| crystal | space group | method | remark | formation energy from the elements [eV/atom] |
|---|---|---|---|---|
| Cd₄Zn₃HgSe₄Te₄ | Cm, No. 8 | MACE-MPA-0+D3(BJ) (machine-learned potential) | - | -0.39 |
| IrIn₂ | I4/mcm, No. 140 | HSE06 | doubtful: it includes the strain energy of another functional's geometry | -0.27 |
| SrPt₂Zn₄ | P4₂/mnm, No. 136 | SevenNet-l3i5 (machine-learned potential) | - | -0.57 |
| TaNb2MoAs8 | Pm | PBEsol | - | -0.50 |
| W₃GeSi₅ | Fmm2, No. 42 | rVV10 | doubtful: it includes the strain energy of another functional's geometry | -0.09 |
| CaInClBr2 | Cmcm | r2SCAN | - | -1.89 |
| CdCN2 | R-3m | PBEsol | - | 0.06 |
| Sr2Pd3ZnAl2Ga2 | I212121 | LDA | doubtful: it includes the strain energy of another functional's geometry | -0.63 |
| Sr2CaBN3 | P4/mmm | SCAN+rVV10 | doubtful: it includes the strain energy of another functional's geometry | -1.23 |
| GaAlAs₂ | P3̄m1, No. 164 | LDA | doubtful: it includes the strain energy of another functional's geometry | -0.13 |
| Y₃Ru₂Au | P4/mmm, No. 123 | r2SCAN | - | -0.58 |
| Co3Pd2Ni3 | R3m | OFR2 | doubtful: it includes the strain energy of another functional's geometry | 0.09 |
| Ti₆SnSb₂ | P6̄2m, No. 189 | LDA | doubtful: it includes the strain energy of another functional's geometry | -0.41 |
| YbAgBi | P6₃mc, No. 186 | PBEsol | - | -0.53 |
| Sc₃AgAu₂Al₃ | P31c, No. 159 | PET-OMAD-S (machine-learned potential) | - | -0.66 |
| Pb₅CdS₆ | P3̄m1, No. 164 | HSE06 | - | -0.57 |
| Zr3Ti5N8 | R-3m | PET-OMAD-S (machine-learned potential) | - | -1.93 |
| Ba₃CaTe₄ | P2/c, No. 13 | HSE06 | - | -1.97 |
| Cs₂RbI₃ | Immm, No. 71 | PBEsol | - | -1.70 |
| Ca₂Zn₃Ge | Pmc2₁, No. 26 | LDA | doubtful: it includes the strain energy of another functional's geometry | -0.40 |
| Co₂Ni₃Si₁₀ | Immm, No. 71 | PET-OMat-S (machine-learned potential) | - | -0.42 |
| Ag₃In₂GaSe₆ | C2/m, No. 12 | PBEsol | - | -0.31 |
| SrZnSi | P6₃/mmc, No. 194 | r2SCAN | - | -0.52 |
| Zn5SSe2Te2 | Cm | SOGGA | doubtful: it includes the strain energy of another functional's geometry | -0.51 |
| wurtz-stannite AgCd₂GaSe₄ | - | HSE06 | - | -0.67 |
| BaCa₃Ge₂ | Pmc2₁, No. 26 | SevenNet-l3i5 (machine-learned potential) | - | -0.61 |
| ZrTiSn | P4/nmm, No. 129 | r2SCAN | - | -0.51 |
| PtPd₂Al | I4/mcm, No. 140 | r2SCAN+SOC | doubtful: it includes the strain energy of another functional's geometry | -0.67 |
| CdZn2O3 | Cc | BEEF-vdW | doubtful: it includes the strain energy of another functional's geometry | -1.32 |
| Cd₃HgSe₂S₂ | Amm2, No. 38 | WC | - | -0.53 |
| BaSnO₂ | Pmmn, No. 59 | PBEsol | - | -2.01 |
| SrPd2AsP3 | Imm2 | r2SCAN | - | -0.64 |